{"compound": "ordered Sc0.5Al0.5N", "space_group": "Pna2_1, orthorhombic", "system": "neutral vacant Al site (Va_Al), 32 atoms per supercell, pure elements as reference", "method": "GGA-PBEsol", "remark": "doubtful", "E_form [eV]": 9.21}
{"compound": "TaNbO5", "space_group": "P2/m, monoclinic", "system": "N atom occupying an O lattice site (N_O) (site 6 of 6), with 5% nitrogen", "method": "DFT-LDA", "unit cell dimension a [Å]": 5.739, "b-axis length [Å]": 3.551, "c [Å]": 11.65, "mean dopant–neighbour distance over the 2 closest atoms [Å]": 1.947, "relative variation of the volume per atom [%]": 3.222}
{"compound": "InBNSb", "space_group": "P3m1", "system": "(11-20) surface, 5.4 Å film", "method": "GGA-PBEsol", "E_surf [J m-2]": 0.48}
{"compound": "PdPtAs4", "space_group": "P2_1/c, monoclinic", "method": "r2SCAN meta-GGA", "mean density of states in a window of roughly ±0.4 eV centred on EF [states/eV per atom]": 0.124, "mixing energy relative to PtAs2 and PdAs2 in the Pa-3 structure [meV atom⁻¹]": 0.928}
{"compound": "(110)-oriented YInN2 surface", "space_group": "P4/mmm, tetragonal", "system": "film thickness 7.2 Å", "method": "GGA-PBE", "E_surf [J m-2]": 0.80}
{"compound": "Si2CGe", "space_group": "R3m, rhombohedral", "system": "P atom occupying a C lattice site (P_C), 1 out of 7", "method": "AM05", "remark": "doubtful: it includes the strain energy of another functional's geometry", "substitution energy E_sub [eV]": -0.87}
{"compound": "ordered Mg0.125Zn0.875O", "space_group": "Pm, monoclinic", "method": "PBEsol0", "calculated largest eigenvalue gap in the neighborhood of the Fermi level [eV]": 3.280, "calculated gap between the highest occupied and lowest unoccupied levels [eV]": 3.280}
{"compound": "Zr3PtS4Te4", "space_group": "Pm, monoclinic", "system": "neutral vacant Zr site (Va_Zr) (site 2 of 3), 24 atoms per supercell, pure elements as reference", "method": "rev-vdW-DF2", "remark": "doubtful: it includes the strain energy of another functional's geometry", "E_form [eV]": 5.62}
{"compound": "ordered W0.5Mo0.5N", "space_group": "Imm2, orthorhombic", "method": "GGA-PBE", "volume [Å^3/atom]": 10.3}
{"compound": "ordered W0.5Mo0.5Si2", "system": "film, in (100) orientation,, ~9 Å thick ({110} of the parent tetragonal lattice)", "method": "r2SCAN meta-GGA", "mean density of states in a window of roughly ±0.2 eV centred on EF [states/eV per atom]": 0.421}
{"compound": "NbWS2Se2", "space_group": "P-6m2, hexagonal", "system": "vanadium atom occupying a Nb lattice site, 1 out of 4", "method": "PBE+D3(BJ)", "mean density of states in a window of roughly ±0.4 eV centred on EF [states/eV per atom]": 0.359, "spin polarisation near the Fermi level [%]": -4.26, "net magnetic moment of the simulation cell (spin only) [μ_B]": 1.931, "largest local magnetic moment (spin contribution) [μ_B]": 0.845}
{"compound": "(111)-oriented Pt3Au surface", "space_group": "Pm-3m, cubic", "system": "film thickness 6.9 Å", "method": "GGA-PBE", "mean distance to the closest neighbouring atom [Å]": 2.805, "vertical distance between the film's topmost and bottommost nuclei [Å]": 5.065, "smallest interatomic separation [Å]": 2.795}